Calculated properties

cesium lead antimonide Cs2PbSb2 (No. 72) | PET-OMAD-S (machine-learned potential) | V/N: 47.0 Å³/atom
barium metatantalate (BaTa2O6) (No. 162), (0001) biaxial strain, ε∥ = +1.6%, ε⊥ = 0 | DFT (LDA) | calculated band-gap energy: 4.03 eV; vs experiment: unstrained BaTa2O6 (orthorhombic): band gap = 4.1 eV
W-Ni-Mg-Zn compound WNi3MgZn (No. 139) | DFT-HSE06 | V/N: 12.7 Å³/atom
Ru-Cu-Al compound Ru3CuAl2 (No. 123) | DFT-HSE06 | V/N: 13.0 Å³/atom
HfMo2Se2Te4 (No. 187) | PBEsol+DMFT | largest long-lived d-shell local moment in the paramagnetic state: 0.086 Bohr magnetons | instantaneous d-shell moment (maximum over sites): 1.792 Bohr magnetons | quasiparticle mass enhancement factor m*/mb: 1.047
Ta-Ru-Co compound TaRuCo (No. 194), uniaxial [0001] strain of -3% | MS2 | density of states within about 0.2 eV of the Fermi energy: 0.588 states/eV per atom
YLu2F3Br6 (C2/m), +1% uniaxial strain along [001], other dimensions held | CAM-B3LYP+SOC | calculated band-gap energy: 7.73 eV
ordered Zn0.4Cd0.6S0.2Se0.8 (No. 44) | DFT-PBEsol (remark: doubtful) | static dielectric constant: 10.8
hafnium tantalum indium carbide Hf2TaInC (No. 123) | PET-OMat-S (machine-learned potential) | K0: 152 GPa
Zn2AsN3 (No. 36) | PET-OMAD-S (machine-learned potential) | θD from elastic constants: 526.0 K
TiW3 (Immm) | DFT-HSE06 | V/N: 15.8 Å³/atom
zinc copper silicide ZnCu6Si (No. 187) | DFT-r2SCAN | bulk resistivity at room temperature: 6.8 μΩ cm
MgCdSnSe3 (Cm) | DFT-r2SCAN | V/N: 23.7 Å³/atom
K2Pt3Te4 (Fmmm) | DFT-r2SCAN | calculated band-gap energy: 0.81 eV
Mg2SiTe2Se2 (No. 42) | r2SCAN+D4 | mean electronic dielectric constant ε∞: 5.265 | zero-frequency electronic refractive index (directional average): 2.295
calcium sulphide (CaS) (No. 194), uniaxial [11-20] strain of +0.5% | DFT-HSE06 | calculated band-gap energy: 3.64 eV; vs experiment: unstrained CaS (phase not stated): band gap = 4.43 eV (2 K, indirect, X-Γ)
Ag2HgSnS2Te2 (Fmm2) | DFT-HSE06 (remark: doubtful) | hole effective mass mh* harmonically averaged over directions: 0.515 mₑ
Hf-Ir-Co-Al compound HfIrCoAl (No. 216) | DFT-PBEsol | formation energy per atom: -0.77 eV per atom
RuRh3 (Pmmm) | vdW-DF2 (remark: doubtful) | mean Fermi speed: 3.781 10⁵ m/s
barium strontium cadmium arsenide BaSrCdAs2 (No. 36), -1% isotropic strain within the (001) plane | PET-OMat-S (machine-learned potential) (remark: without LO-TO splitting) | highest optical phonon frequency at Γ: 169 cm^-1
calcium silver tin selenide CaAg2SnSe4 (No. 82) | RS-DDH | calculated band-gap energy: 1.63 eV
LuIn2Al (P4/mmm) | DFT-HSE06 (remark: doubtful) | mean Fermi speed: 5.317 10⁵ m/s
lithium barium titanium oxide Li2BaTiO4 (No. 121) | DFT-HSE06 | V/N: 13.3 Å³/atom
barium iron silver oxide Ba2FeAgO6 (No. 225) | CHGNet 0.3.0 (machine-learned potential) (remark: not the ground state) | V/N: 13.8 Å³/atom
Li-Ag-Cu compound LiAgCu (No. 44) | DFT-r2SCAN | formation energy per atom: -0.02 eV per atom
PbMgZn2Se2Te2 (No. 8) | DFT-HSE06 (remark: doubtful) | average electron effective mass: 0.58 mₑ
calcium zirconium selenide Ca6ZrSe8 (No. 225), at p = 2 GPa | DFT-HSE06 | calculated band-gap energy: 2.47 eV
Sr2Cr3As2O2 (No. 119), -3% isotropic strain within the (001) plane | DFT (LDA) | net spin moment: 0.39 μB/atom
ordered Na0.5Li0.5SnBr3 (No. 146) | HISS+SOC | average electron effective mass: 1.15 mₑ
ScRhZnAu (Pmmm) | r2SCAN+SOC | density of states within about 0.2 eV of the Fermi energy: 0.450 states/eV per atom | mean Fermi speed: 4.854 10⁵ m/s
YNaSSe (No. 65) | DFT-r2SCAN | formation energy per atom: -1.97 eV per atom
Ca2Pd3In (R-3m) | revTPSS | density of states within about 0.2 eV of the Fermi energy: 0.438 states/eV per atom